First-principles data

r2SCAN+D4+SOC predicts that InB3Sb4 (space group Cm) (remark: doubtful: it includes the strain energy of another functional's geometry) has a formation energy of 0.40 eV per atom.

DFT-PBEsol predicts that AlN (space group P42/mnm) has a wavenumber of the lowest-lying optical phonon at the Brillouin zone centre (negative if imaginary) of 142.6 cm^-1, a mean phonon thermal conductivity κ_ph at a temperature of 300 K of 216.1 W m⁻¹ K⁻¹, a κ_ph(300 K) perpendicular to the c axis of 187.0 W m⁻¹ K⁻¹, a lattice thermal conductivity κ_L along c at 300 K of 274.3 W m⁻¹ K⁻¹ and an orientation-averaged phonon thermal conductivity at 300 K for isotopically pure material of 216.3 W m⁻¹ K⁻¹. Experimentally, AlN (P63mc) has a thermal conductivity of 170 W/(m K) (manufacturer's data). Experimentally, AlN (phase not stated) has a thermal conductivity of 180 W/(m K) (ceramic, sintered with 8% Y2O3, yttrium aluminate second phase). Experimentally, AlN (wurtzite, P63mc) has a thermal conductivity of 2.85 W/(cm K) (300 K, highest measured value).

HSE06+D3(BJ) predicts that rhombohedral WS2 (+2.4% [1-100] uniaxial strain) has a calculated E_g of 1.48 eV. When unstrained WS2 (3R, R3m) is measured, the optical gap is 2.07 eV.

vdW-DF-C09 predicts that Au2NbCd (space group P4/mmm) has a calculated E_g of 0.00 eV.

DFT-HSE06 gives Ga3ZnPt2Mg3 (space group P-62m) a calculated E_g of 0.00 eV.

DFT-HSE06 predicts that AlCdF6 (space group R-3m) (fixed CdTlF6 cell) has a calculated E_g of 0.00 eV.

r2SCAN+rVV10 gives Hg4CaS3Te2 (space group R3m) a formation energy of -0.42 eV per atom.

r2SCAN+D3(BJ)-ATM gives CaSi2O5 (space group C2/c) (fixed CaGe2O5 cell) a wavenumber of the lowest-lying optical phonon at the Brillouin zone centre (negative if imaginary) of 110.1 cm^-1, an orientationally averaged electronic relative permittivity ε_r,∞ of 3.108 and a static refractive index n(0) averaged over directions of 1.763.

PET-OMat-S (machine-learned potential) gives Ca2N2F (space group C2/c) (+2% (001) biaxial strain) an average volume per atom of 15.5 A^3/atom.

DFT-HSE06 gives HgBe2SSe2 (space group Cmc21) a crystal density of 5.852 g/cm³, a nearest-neighbor distance averaged over all atoms of 2.220 angstrom, a cell length a of 11.25 angstrom, a b-axis lattice constant of 6.600 angstrom, a lattice constant c of 6.248 angstrom and an average distance from the Hg site to its 4 nearest neighbors of 2.601 angstrom.

DFT-r2SCAN predicts that TiCu2Ag2Te4 (space group I-42m) (+1.5% (001) biaxial strain) has a wavenumber of the lowest-lying optical phonon at the Brillouin zone centre (negative if imaginary) of 45.84 cm^-1.

r2SCAN-L gives WAl (space group P4/nmm) an average volume per atom of 15.4 A^3/atom.

MACE-MPA-0 (machine-learned potential) gives In2Ga2BN5 (space group Imm2) an average volume per atom of 11.7 A^3/atom.

DFT (LDA) gives Ni3V2 (space group I4/mmm) a formation energy of -0.20 eV per atom.

BEEF-vdW gives La6ZnGaIn4 (space group I4/mmm) a formation energy of -0.50 eV per atom.

SOGGA predicts that PtRuP (space group F-43m) has a formation energy of -0.54 eV per atom.